First-principles data

PBEsol on HSE06 geometries run on 4H-SiC, point defect Rh_i, 4H polytype, charge +1, spin 1, about C3v symmetry, nucleus: Rh with 6 Si at 2.17 to 2.58 Å and 6 C at 2.18 to 2.33 Å, part of the defect and with the most spin (remark: the ground state is unsure) finished: spin density integrated over the atom's Voronoi cell = 0.905 electrons